DFT results

gaseous GaH2(NMe2) (name: (dimethylamido)dihydridogallium) was studied in B2GP-PLYP-D3(BJ)//ωB97X-D3(BJ) (remark: not checked against measurements; the ion is at best metastable), where its electron affinity (adiabatic) equals -0.10 eV and its first VDE of the corresponding monoanion equals 0.65 eV.